Simulation summary

PBE gives ordered Sn<sub>0.125</sub>Si<sub>0.375</sub>Ge<sub>0.5</sub> (Pmm2, No. 25) a calculated widest DOS gap near the Fermi level E<sub>F</sub> of 0.287 eV and a calculated HOMO-LUMO gap of 0.287 eV.
HSE06@PBE gives Al<sub>2</sub>InN<sub>3</sub> (Cmc2<sub>1</sub>, No. 36) a calculated energy gap of 2.7 eV.
PBE+D3(BJ) predicts that Sb substituting for S (Sb<sub>S</sub>) (site 4 of 4) in MoWS<sub>2</sub>Te<sub>2</sub> (Pm, No. 6) (25% Sb doping) has an average DOS within approximately ±0.4 eV of the Fermi level of 0.370 states/eV per atom.
PBE predicts that ordered PbS<sub>0.75</sub>Se<sub>0.25</sub>(11-20) surface (R-3m, No. 166) (4.3 Å thick film) has an E<sub>vac</sub> − E<sub>VBM</sub> of 4.8 eV.
PBE predicts that a (11-20)-oriented film of CuAl (approximately 10 Å thick, with Sn on the outermost Al sites) has an average DOS within approximately ±0.2 eV of the Fermi level of 0.225 states/eV per atom.
RPBE predicts that B2 RuAl(110) surface (8.5 Å thick film) has an average DOS within approximately ±0.2 eV of the Fermi level of 0.871 states/eV per atom.
PBEsol predicts that a sheet of SnPtSeS3 has an electron affinity of 4.8 eV.
SevenNet-l3i5 (machine-learned potential) gives Ru2Pt (Immm) a volume of 15 Å³ per atom.
r2SCAN predicts that Nb<sub>2</sub>Ta<sub>2</sub>Y<sub>3</sub>LaO<sub>16</sub> (C2, No. 5) has a formation energy of -3.5 eV atom⁻¹.
PBEsol predicts that palladium(111) surface (4.5 Å thick film) has an average DOS within approximately ±0.2 eV of the Fermi level of 2.377 states/eV per atom.
PBE gives Sn4Se7S (R3m) an effective mass of electrons of 0.35 mₑ.
WC gives a neutral O interstitial (O<sub>i</sub>) in ZrSi<sub>5</sub>N<sub>8</sub> (I-4, No. 82) (28-atom cell, chemical potentials of the pure elements) (remark: doubtful: it includes the strain energy of another functional's geometry) a formation enthalpy of 0.0 eV.